DFT results

Pt2Te3 (0001) [R-3m]/Cu (110) [Fm-3m] stack, lattice match 2
functional: r2SCAN+rVV10
separation work: 1.44 J/m^2
smallest cross-interface atomic separation: 2.58 angstrom
work function difference (Pt2Te3 minus Cu): 0.176 eV

As2Te3 (100) [C2/m]/BaAgSb (0001) [P6_3/mmc] stack
functional: r2SCAN+rVV10
separation work: 0.590 J/m^2
smallest cross-interface atomic separation: 3.37 angstrom
interface dipole potential: 2.78 eV

DyH2 (111) [Fm-3m]/Hf (0001) [P6_3/mmc] stack
functional: r2SCAN+rVV10
separation work: 2.21 J/m^2
smallest cross-interface atomic separation: 2.06 angstrom
work function difference (DyH2 minus Hf): -1.68 eV

MoS2 (0001) [R3m]/PdF4 (110) [Fdd2] stack, lattice match 2
functional: r2SCAN+rVV10
separation work: 0.470 J/m^2
smallest cross-interface atomic separation: 2.71 angstrom
interface dipole potential: -3.18 eV

(111)-oriented B2 MnNi surface
functional: DFT-r2SCAN
E_surf: 2.27 J/m^2

Pt (100) [Fm-3m]/HfH2 (101) [I4/mmm] stack
functional: r2SCAN+rVV10
separation work: 4.86 J/m^2
smallest cross-interface atomic separation: 2.61 angstrom
work function difference (Pt minus HfH2): 2.10 eV

ZnS (100) [F-43m]/Ag2ZnSnS4 (001) [I-42m] stack
functional: r2SCAN+rVV10
separation work: 1.21 J/m^2
smallest cross-interface atomic separation: 2.43 angstrom
interface dipole potential: 1.13 eV

P63/mmc Pr(0001) on R-3m Ba3V2O8(0001)
functional: r2SCAN+rVV10
remark: this method failed a lab check: work of separation
separation work: 0.760 J/m^2

Fm-3m PbS(111) on Cmc21 K2Se3(110)
functional: r2SCAN+rVV10 with HSE06 band edges
hole barrier from PbS into K2Se3: 0.686 eV
electron barrier from K2Se3 into PbS: -0.354 eV

Cmcm YSi(010) on P42/n Ag4SiO4(101)
functional: r2SCAN+rVV10 with HSE06 band edges
remark: this method failed a lab check: a barrier's change between two metals on one substrate
φ_Bn: 0.584 eV
φ_Bp: 1.21 eV

Ta5N6 (0001) [P6_3/mcm] on a SrMg2As2 (0001) [P-3m1] substrate
functional: r2SCAN+rVV10 with HSE06 band edges
remark: this method failed a lab check: a barrier's change between two metals on one substrate
φ_Bn: 0.606 eV
φ_Bp: 1.25 eV

TiN (100) [Fm-3m] on a CaCd2P2 (0001) [P-3m1] substrate
functional: r2SCAN+rVV10 with HSE06 band edges
remark: this method failed a lab check: a barrier's change between two metals on one substrate
φ_Bn: 0.544 eV
φ_Bp: 1.07 eV